DFT results

Formula & Case & Theory & Remark & Result \\
\hline
CHCC/NiAl(100) (Al-terminated) & - & r2SCAN+rVV10//rev-vdW-DF2 & the same calculation in rev-vdW-DF2 missed its lab check & formation energy ΔE$_{f}$ with respect to gaseous CH$_{4}$ and H$_{2}$ 3.95 eV \\
cyclo[CCHCHCHCH] adsorbed on Rh(100) & - & RPBE//rev-vdW-DF2 & the same calculation in rev-vdW-DF2 missed its lab check & formation energy ΔE$_{f}$ with respect to gaseous CH$_{4}$ and H$_{2}$ 6.34 eV \\
V_O near the a-ZrO$_{2}$/a-SiO$_{2}$ interface & 4.0 Å into the amorphous ZrO2 from interface 2, at a site bonded to 3 Zr, Fermi level at the VBM of amorphous ZrO2, against O2 molecules & DFT-HSE06 & one site in one model; a nearby site is lower; a lower state of another sort isn't counted; a lower structure may be missing; not checked against measurements & formation energy (q = +2) -0.50 eV \\
gallium vacancy in the vicinity of the interface between a pseudomorphic Al$_{0.5}$Ga$_{0.5}$N layer and GaN(0001) & 6.2 Å into the GaN from interface 1, the Ga face, (0001), of GaN against Al0.5Ga0.5N, at a site bonded to 4 N, Fermi level at the VBM of GaN, against α-Ga & DFT-HSE06 & one site in one model; the defect moves or rebonds away from this site; a hybrid's energy for a metal is a doubtful reference; not checked against measurements & formation energy (q = +4) 5.07 eV; formation energy (q = +3) 5.25 eV; formation energy (q = +2) 6.17 eV \\
self-adatom on the (210) surface of face-centered cubic iridium & in a larger cell of 180 sites, ideal cut & RPBE & not checked against measurements; this ideal face wouldn't be stable in equilibrium & E$_{f}$ (relative to bulk) -0.23 eV \\
O vacancy near the interface of SiO$_{2}$ on the polar faces of Al$_{0.25}$Ga$_{0.75}$N & 2.7 Å into the amorphous SiO2 from interface 2, the N face, (000-1), of Al0.25Ga0.75N against SiO2, at a site bonded to 2 Si, Fermi level at the VBM of Al0.25Ga0.75N, against O2 molecules & DFT-r2SCAN & one site in one model; not converged with the cell's size; not checked against measurements & formation energy (q = +1) 3.87 eV \\
AlHI on the (001) face of Al/Cu-terminated η2-CuAl in the b < c < a setting & - & optB88-vdW//rev-vdW-DF2 & the same calculation in rev-vdW-DF2 missed its lab check & formation energy relative to Al(s) and HI(g) -2.14 eV \\
Ru(Me-amd)(CO) adsorbed on Al/Ru-terminated RuAl(110) & Me-amd: N,N'-dimethylacetamidinate & optB88-vdW//rev-vdW-DF2 & the same calculation in rev-vdW-DF2 missed its lab check & ΔE$_{f}$ (vs. Ru(s), CH$_{4}$(g), NH$_{3}$(g), H$_{2}$O(g), H$_{2}$(g)) 4.63 eV \\
V_O near the Si$_{2}$N$_{2}$O/Si(001) interface & 2.3 Å into the amorphous Si2N2O from interface 1, at a site bonded to 2 Si, Fermi level at the VBM of Si, against O2 molecules & DFT-r2SCAN & one site in one model; not checked against measurements & formation energy (q = 0) 5.41 eV \\
H interstitial near the amorphous HfO$_{2}$/amorphous InGaZn$_{4}$O$_{7}$ interface & 5.8 Å into the amorphous HfO2 from interface 2, bonded to 1 O at charge +1, bonded to 2 Hf at charge -1, Fermi level at the VBM of amorphous InGaZn4O7, against H2 molecules & DFT-r2SCAN & one site in one model; its depth differs with its charge; not checked against measurements & formation energy (q = -1) 3.59 eV \\
interstitial O in amorphous In-Ga-Zn-O with an In:Ga:Zn atomic ratio of 2:1:2 & at a site where it rests at charge 0 as a peroxide ion, with O bonded to Ga at 1.88 Å, In at 2.24 Å, and O bonded to In at 2.19 Å, In at 2.24 Å, Fermi level at the conduction band minimum, against ½O2 & DFT-r2SCAN & a learned potential made the glass; not checked against measurements, and a related check on crystals missed; one site in one model; includes a lasting rearrangement of the glass & defect formation energy, q = -2 -0.55 eV \\
HCOO adsorbed on Mo(110) precovered with 3.6 PF3 per nm² & 1.12 nm² cell & RPBE//rev-vdW-DF2 & the same calculation in rev-vdW-DF2 missed its lab check on clean surfaces & reaction energy to form it from the gases H$_{2}$O, CH$_{4}$ and H$_{2}$ 0.88 eV; ΔΔE_ads vs. clean surface (positive = weaker binding) -0.10 eV \\
H at an interstitial site near the interface between the MoS$_{2}$ monolayer and its amorphous SiO$_{2}$ overlayer & 0.4 Å into the monolayer MoS2 from interface 1, bonded to 1 O at charge +1, bonded to 1 S at charge -1, Fermi level at the VBM of monolayer MoS2, against H2 molecules & r2SCAN+rVV10 & one site in one model; not checked against measurements & formation energy (q = 0) 1.53 eV; formation energy (q = -1) 3.06 eV \\
single As vacancy near where HfO$_{2}$ meets the In-terminated (001) face of InAs & 8.1 Å into the InAs from interface 1, the upper cation-terminated (001) face of InAs against HfO2, at a site bonded to 4 In, Fermi level at the VBM of InAs, against grey As & HISS & one site in one model; not checked against measurements & formation energy (q = +3) 1.91 eV; formation energy (q = +2) 2.41 eV; formation energy (q = +1) 2.42 eV; formation energy (q = 0) 3.42 eV; formation energy (q = -1) 4.21 eV; formation energy (q = -2) 5.64 eV \\
missing Si atom near the SiO$_{2}$/4H-SiC(1$\bar{1}$00) interface & 5.5 Å into the 4H-SiC from interface 1, at a site bonded to 4 C, Fermi level at the VBM of 4H-SiC, against Si & DFT-HSE06 & one site in one model; not checked against measurements & formation energy (q = -1) 9.51 eV; formation energy (q = -2) 12.01 eV; formation energy (q = -3) 14.93 eV; formation energy (q = -4) 18.31 eV \\
gallium vacancy in the vicinity of the interface between a pseudomorphic Al$_{0.25}$Ga$_{0.75}$N layer and GaN(0001) & 4.2 Å into the Al0.25Ga0.75N from interface 1, the Ga face, (0001), of GaN against Al0.25Ga0.75N, at a site bonded to 4 N, Fermi level at the VBM of GaN, against α-Ga & DFT-HSE06 & one site in one model; the defect moves or rebonds away from this site; not converged with the cell's size; a hybrid's energy for a metal is a doubtful reference; not checked against measurements & formation energy (q = +4) 5.35 eV; formation energy (q = +3) 5.42 eV \\